formula; space group; system; theory; vacancy-induced change in total magnetic moment [μB]
Zr3GeO8; Fmm2; neutral vacant oxygen site; r²SCAN; 0.00